formula	symmetry	theory	Eu²⁺ 5d electron binding energy relative to the conduction band edge [eV]
BaCaSiSeS3	Pnma	r2SCAN+U, at the excited state's structure	0.55
K4Ca(CN2)3	Im-3m	r2SCAN+U, at the excited state's structure	0.98